Calculated properties

Task: estimate the DFT (LDA) result for a rubidium copper trichloride(100) slab (space group I4/mmm) (6.8 Å thin film).
Answer: VBM depth below vacuum 6.77 eV

Task: estimate the MACE-MPA-0 (machine-learned potential) result for intermetallic LaPt4Au8 (space group I4/mmm).
Answer: elastic stiffness c44 31.00 GPa and Poisson's ratio ν_H in the Hill approximation 0.394

Task: estimate the rev-vdW-DF2 result for a neutral N vacancy (next to 4 Nb and 2 Ta) in TaNb3N4 (space group Amm2) (24-atom cell, from the pure elements) (remark: doubtful: it includes the strain energy of another functional's geometry).
Answer: energy of formation 4.89 eV

Task: estimate the HISS result for the (010) surface of In3Ga2P3Sb2 (space group Cm) (6.3 Å film).
Answer: VBM depth below vacuum 5.60 eV

Q: What does hybrid DFT (HSE06) give for a (010) film of CaMg5Sn6 (about 14 Å thick ({110} on the underlying tetragonal axes))?
A: The work function is 3.76 eV.

Q: What does MACE-MPA-0 (machine-learned potential) give for Pt4Cu (space group I4/m)?
A: The lowest optical phonon frequency at Γ (imaginary shown as negative) is 82.43 cm⁻¹.

Task: estimate the optPBE-vdW result for neutral interstitial phosphorus (P_i) in Al4Ga4P5As3 (space group Pmm2) (32-atom cell, μ_i = μ_i(pure element)) (remark: doubtful: it includes the strain energy of another functional's geometry).
Answer: energy of formation 3.48 eV

Q: What does AM05 give for Br substituting for S (next to 3 Mg and 3 Pb) in Mg2Pb3S3Se2 (space group C2/m) (1 in 9)?
A: The calculated maximum gap around the Fermi energy is 0.401 eV and the calculated E_LUMO − E_HOMO is 0.000 eV.

Q: What does DFT (PBEsol) give for intermetallic Sr4Pd3AuZn4 (space group Pm)?
A: The v_L (polycrystal) is 3.593 km/s, the S-wave velocity of the polycrystalline material is 1.815 km/s and the θ_D from the mean sound velocity is 216.7 K.

Q: What does DFT (PBEsol) give for Mo substituting for Al in Ti2AlC MAX phase (space group P63/mmc) (1 in 8)?
A: The a is 3.020 Å, the c-axis length is 13.64 Å, the average distance from the dopant site to its 12 nearest neighbors is 2.923 Å and the relative change in mean atomic volume is -1.122 %.

Task: estimate the hybrid DFT (HSE06) result for intermetallic Cu3Sn (space group I4/mmm).
Answer: density of states N(E) averaged over approximately E_F ± 0.2 eV 0.184 states/eV per atom and avg. Fermi velocity v_F 11.74 10⁵ m/s

Q: What does DFT (PBEsol) give for the (110) surface of HfZrRuRh (space group F-43m) (6.9 Å film)?
A: The surface energy per unit area is 1.98 J m-2.

Q: What does DFT (PBEsol) give for a neutral S vacancy (5-fold site) in La6YS8 (space group I4/mmm) (30-atom cell, from the pure elements)?
A: The energy of formation is 4.84 eV.

Task: estimate the DFT (PBEsol) result for an intermetallic SrCaPtAl(11-20) slab (space group R3m) (12.9 Å thin film).
Answer: work function 3.20 eV

Task: estimate the HISS result for the (010) surface of GdTaO4 (space group P2/c) (10.9 Å film).
Answer: VBM depth below vacuum 9.19 eV

Task: estimate the r2SCAN+rVV10 result for tellurium-site bismuth (BiTe) (site 2 of 3) in Mg3Cd2ZnTe6 (magnesium cadmium zinc telluride) (space group P-4m2) (sublattice concentration 1/24) (remark: doubtful: it includes the strain energy of another functional's geometry).
Answer: energy of substitution 2.37 eV